Calculated properties

FeTaTe3 (space group P21/m), freestanding sheet, 2L
functional: rev-vdW-DF2
calculated band gap: 0.00 eV

RuRhCo (space group I4mm), (110) surface, 9.3 Å film
functional: DFT-HSE06
calculated band gap: 0.00 eV

BaPd2Au(11-20) surface (space group R-3m), 4.6 Å thick layer
functional: HISS
calculated band gap: 0.00 eV

In2TeS4 (space group I4/m)
functional: B3LYP
calculated band gap: 2.90 eV